Simulation summary

| Crystal | Symmetry | Case | Method | Remark | Result |
|---|---|---|---|---|---|
| monoclinic Mg2SeIBr | C2/m, monoclinic | - | PET-OMAD-S+D3(BJ) (machine-learned potential) | - | E_form -1.5 eV atom⁻¹ |
| hexagonal barium molybdenum telluride BaMo6Te6 | P-6, hexagonal | neutral point defect v_Mo (site 1 of 2), 26-atom cell, μi = μi(pure element) | SevenNet-0 (machine-learned potential) | - | energy of formation 1.6 eV |
| rhombohedral Ba2Pd6GaAl intermetallic | R-3, rhombohedral | (11-20)-oriented surface, d_slab = 10.0 Å | r2SCAN | - | density of states within about 0.2 eV of the Fermi energy 0.385 states/eV per atom |
| tetragonal potassium silver chloride K4AgCl5(110) | I4, tetragonal | d_slab = 13.5 Å | r2SCAN | - | electron affinity χ 1.1 eV |
| HfZr2S3Te3 | P1 | P substituting for S (next to 2 Hf and 1 Zr), 1 in 12 | r²SCAN+D3(BJ) | - | density of states within about 0.4 eV of the Fermi energy 0.160 states/eV per atom |
| tetragonal Ba2Pd3AuSn4 intermetallic | P-4m2, tetragonal | neutral point defect Pd_i, 30-atom cell, μi = μi(pure element) | optB88-vdW | doubtful: it includes the strain energy of another functional's geometry | energy of formation 0.5 eV |
| rhombohedral Mg5Y intermetallic | R32, rhombohedral | (10-10)-oriented surface, d_slab = 4.8 Å | r2SCAN | - | density of states within about 0.2 eV of the Fermi energy 0.792 states/eV per atom |
| AuIn8Bi2 intermetallic | - | film with its surfaces parallel to the (100) planes, thickness: approx. 8 Å, indexing: ordered cell | PBEsol+D3(BJ) | doubtful | density of states within about 0.2 eV of the Fermi energy 0.612 states/eV per atom |
| monoclinic Mg2Ag2Ga2Se5I | Cm, monoclinic | mid pair | r²SCAN+SOC | doubtful: it includes the strain energy of another functional's geometry | energy of the pair relative to the two isolated defects -0.377 eV |
| Ca2B2SiO7 | P-421m | (100) surface, 7.1 Å film | GW (G₀W₀@r²SCAN) | doubtful | computed electronic band gap 7.2 eV |
| Al6P5Sb | C2 | (100) surface, 5.9 Å film | HSE06 | - | computed lowest direct bandgap 0.716 eV |
| monoclinic manganese tin sulfide Mn2SnS6 | C2/m, monoclinic | neutral point defect Mn_i, 27-atom simulation cell | LDA | - | total spin magnetic moment of the cell 21 μB; largest atomic spin magnetic moment 3.914 μB |
| cubic MoNi7 intermetallic | Fm-3m, cubic | neutral point defect Mo_Ni (next to 12 Ni), 32-atom supercell, Ni-rich conditions | r²SCAN+rVV10 | - | energy of formation -1.2 eV |
| orthorhombic ScHfTi6 intermetallic | Amm2, orthorhombic | - | MACE-MPA-0 (machine-learned potential) | - | E_form 0.0 eV atom⁻¹ |
| tetragonal La9ScSn2 intermetallic | P4/mmm, tetragonal | point defect Ga_Sn, 1 in every 4 substituted | PET-MAD-S 1.6 (machine-learned potential) | doubtful: it relaxed to a cell whose proportions differ from the given one's by over 8% | substitutional energy 0.9 eV |
| LaB3O6 | C2/c | In substituting for B (3-fold site), 1 in 12 | r²SCAN+D4 | doubtful: the cell isn't fully relaxed | substitutional energy 4.1 eV |
| rhombohedral LuScB2O6 | R-3, rhombohedral | neutral point defect v_Lu, 40-atom simulation cell | r²SCAN+D3(BJ) | - | total spin magnetic moment of the cell 3 μB; largest atomic spin magnetic moment 0.229 μB |
| monoclinic magnesium mercury zinc telluride MgHg2Zn2Te5 | Cm, monoclinic | neutral point defect Hg_Zn (site 1 of 2), 30-atom simulation cell | HSE06 | - | computed width of the largest electronic gap close to EF 0.992 eV; computed highest occupied to lowest unoccupied eigenvalue gap 0.992 eV |
| orthorhombic francium thallium tantalum oxide Fr2TlTaO4 | Imm2, orthorhombic | neutral point defect Tl_Ta, 32-atom simulation cell | PBEsol | - | total spin magnetic moment of the cell 2 μB; largest atomic spin magnetic moment 0.329 μB |
| monoclinic magnesium sesquicarbide (Mg2C3) | C2/m, monoclinic | (010)-oriented surface, d_slab = 7.0 Å | r²SCAN+rVV10 | doubtful: it includes the strain energy of another functional's geometry | γ_surf 0.9 J/m² |
| IrP2 | P21/c | (010) surface, 8.7 Å film | r2SCAN | - | γ_surf 1.9 J/m² |
| Sr3NbAl2O9 | P-3m1 | neutral Sr-on-Al antisite, 45-atom cell, from the pure elements | PET-OMat-S (machine-learned potential) | - | energy of formation 6.5 eV |
| orthorhombic VAu6Cu intermetallic | Pmmm, orthorhombic | neutral point defect Va_Au (site 2 of 4), 32-atom cell, μi = μi(pure element) | r2SCAN | - | energy of formation 0.5 eV |
| MgSc3Fe2 | P4/mmm | - | PBEsol | - | bulk elastic modulus 79 GPa |
| rhombohedral LaZnAsN(11-20) | R3m, rhombohedral | d_slab = 4.0 Å | AM05 | doubtful: it includes the strain energy of another functional's geometry | γ_surf 0.8 J/m² |
| orthorhombic Pb5Se2Te3 | Immm, orthorhombic | point defect S_Se, 1 in every 6 substituted | HSE06 | - | computed width of the largest electronic gap close to EF 0.904 eV; computed highest occupied to lowest unoccupied eigenvalue gap 0.904 eV |
| tetragonal CaIn6Ga intermetallic | P4/mmm, tetragonal | - | r²SCAN+SOC | - | density of states within about 0.4 eV of the Fermi energy 0.417 states/eV per atom |
| monoclinic palladium nickel selenide Pd3NiSe8 | C2/m, monoclinic | point defect Cl_Se (site 2 of 3), 1 in every 24 substituted | r²SCAN+rVV10 | - | substitutional energy -0.4 eV |
| orthorhombic Sc2Ti6As3P | Amm2, orthorhombic | - | PBEsol | - | cell volume per atom 16 Å³ per atom |
| orthorhombic LaCo2AsN(100) | Cmcm, orthorhombic | d_slab = 5.6 Å | r²SCAN+rVV10 | - | net magnetization 0.5 μ_B/atom |
| BaMgSnAs2 | Cc | Ca substituting for Ba, 1 in 6 | r2SCAN | doubtful: it includes the strain energy of another functional's geometry | substitutional energy 0.7 eV |
| tetragonal Ba3InS4Cl | I4/mcm, tetragonal | neutral point defect v_Ba (10-fold site), 36-atom simulation cell | r2SCAN | - | average outward breathing displacement of the defect's nearest neighbours 0.183 Å; maximum host-atom displacement Δr_max 0.260 Å |